Q: What does HSE06 (partly with r2SCAN force constants) + T-matrix and Boltzmann transport give for a substitutional H impurity at the N site (HN) in β-silicon nitride (2c (on the threefold axis) N site, charge -2, H relaxed off the site, like an interstitial beside a vacancy, no free-carrier scattering, 1e20 defects/cm³, averaged over directions) (remark: the same calculation in r2SCAN missed its lab check on dopants that give free carriers; the defect's scattering is probably a little low; this method makes the pure crystal's conductivity far too high; rough, as an atom is too loosely held to be harmonic)?
A: The increase in inverse thermal conductivity at 300 K is 5.7 m K/kW.